Computed values

O dangling bond backed by a single Hf near the interface of amorphous HfO2 deposited on monolayer WS2, depth in a-HfO2 = 2.0 Å, relative to interface 1 | HSE06+D3(BJ) (remark: one site in one model; a metastable level; this method missed its lab check) | vertical level above valence band of monolayer WS2 (charge 0 to -1): 1.85 eV | Franck-Condon relaxation energy in charge state -1 after the vertical transition from 0: 1.44 eV | 1D configuration coordinate offset ΔQ, charge states 0/-1: 5.4 amu^½ Å